First-principles data

Compound  Space group  Method  Average volume per atom [Å³ per atom]
TaNiGe  P-62m  OFR2  13.9